With DFT (r2SCAN), we obtain for SrIr2 [#194] a net spin moment of 0.00 μ_B/atom.

With DFT (r2SCAN), we obtain for Cd15Zn16HfSiTe31 [#8] a G-modulus of 17 GPa and an E of 46 GPa.

With DFT (r2SCAN), we obtain for the Ba10CuB5N12(001) surface [#136] a surface energy σ of 0.62 J/m2.

With DFT (r2SCAN), we obtain for Ag4CrSn3Te8 [R-3m] a cell volume per atom of 26.9 Å³/atom.

With r²SCAN+rVV10, we obtain for Cs5Th4Ir12Si8B4 [#65] a ρ of 7.97 g cm⁻³, an energy relative to competing phases of 60 meV per atom, an atomization energy per atom of 6.33 eV atom⁻¹ and a total DOS at the Fermi energy of 0.37 per eV per atom.

With DFT (r2SCAN), we obtain for LuIn3O6 [#1] a calculated band gap of 2.15 eV.

With DFT (r2SCAN), we obtain for RbBiO3 [#62] a net spin moment of 0.00 μ_B/atom.

With r²SCAN+rVV10, we obtain for the ordered GaSb0.2As0.8(10-2) surface [#4] a surface energy σ of 0.73 J/m2.

With r²SCAN+rVV10, we obtain for GdCd7Zn8SbTe7Se8 [#160] an enthalpy of formation of -0.66 eV atom⁻¹.

Calculations on AlSF [#131] with DFT (PBEsol) yield a ρ of 3.07 g cm⁻³ and an energy relative to competing phases of 27 meV per atom.

With DFT (r2SCAN), we obtain for CaFe2As2 [#139] a net spin moment of 0.00 μ_B/atom.

Calculations on AlRhO3 [#161] with hybrid DFT (HSE06) yield an enthalpy of formation of -2.01 eV atom⁻¹.

Calculations on Hf2Be3Bi [R-3m] with r²SCAN+rVV10 yield a ρ of 9.62 g cm⁻³, an energy relative to competing phases of 137 meV per atom, an atomization energy per atom of 4.73 eV atom⁻¹ and a total DOS at the Fermi energy of 0.65 per eV per atom.

With DFT (r2SCAN), we obtain for Lu3Cu3Sb4 [#220] a ρ of 9.45 g cm⁻³, an energy relative to competing phases of 18 meV per atom and an atomization energy per atom of 4.18 eV atom⁻¹.

Calculations on the CuFe3(PO4)4(010) surface [#6] with r²SCAN+U+rVV10 yield a surface energy σ of 0.62 J/m2.

With DFT (r2SCAN), we obtain for Zn2ScTi2TaO10 [#59] a calculated band gap of 2.92 eV.

With DFT (r2SCAN), we obtain for the TlRh2O4(001) surface [#62] a surface energy σ of 0.55 J/m2.

With DFT (r2SCAN), we obtain for CsScF4 [P-62m] a mean surface energy of the equilibrium morphology of 0.26 J/m2, a Wulff area fraction of the main facet family of 65 %, a flatness of the equilibrium crystal habit of 1 and a sphericity of the equilibrium crystal shape of 0.89.

With hybrid DFT (HSE06), we obtain for Ce2Mo3O12 [#15] a calculated direct band gap of 2.87 eV and a calculated band gap with SOC of 2.82 eV.

With DFT (r2SCAN), we obtain for La12CuIr5O36 [#2] a G-modulus of 37 GPa and an E of 96 GPa.

With r²SCAN+rVV10, we obtain for Hg7SnP4Br6 [#198] a ρ of 7.17 g cm⁻³, an energy relative to competing phases of -33 meV per atom and an atomization energy per atom of 2.18 eV atom⁻¹.

With HSE06+D3, we obtain for W7S30 [P1] a cell volume per atom of 21.7 Å³/atom.

Calculations on Zr2TaC2N [#164] with DFT (r2SCAN) yield an enthalpy of formation of -1.27 eV atom⁻¹.

Calculations on PbHf2GeTe2 [#194] with r²SCAN+rVV10 yield a net spin moment of 0.00 μ_B/atom.

With DFT (r2SCAN), we obtain for ordered RbIrPtGe0.75Si0.25As [#99] a cell volume per atom of 23.2 Å³/atom.

With hybrid DFT (HSE06), we obtain for Na2Ba3Ca5B6N12 [P-1] a calculated direct band gap of 3.63 eV and a calculated band gap with SOC of 3.47 eV.

Calculations on CdAs2O6 [#150] with r²SCAN+rVV10 yield a G-modulus of 87 GPa and an E of 226 GPa.

Calculations on NaGaGeO4 [#82] with DFT (r2SCAN) yield a self-trapped hole (STH) binding energy of 1.03 eV and a hole polaron level above the VBM of 2.35 eV.

Calculations on IrGa32As7P24 [P-43m] with r²SCANh yield a ρ of 4.62 g cm⁻³ and an energy relative to competing phases of 49 meV per atom.

Calculations on the (11-20) surface of Li6CuAl2 [R-3m] with DFT (r2SCAN) yield a surface energy σ of 0.76 J/m2.

With DFT (r2SCAN), we obtain for Li3Ti3Mo4Si4N16 [#156] a ρ of 4.88 g cm⁻³, an energy relative to competing phases of 93 meV per atom, an atomization energy per atom of 5.65 eV atom⁻¹ and a total DOS at the Fermi energy of 0.15 per eV per atom.

With DFT (r2SCAN), we obtain for Au2Ti5N4 [R-3m] a cell volume per atom of 11.7 Å³/atom.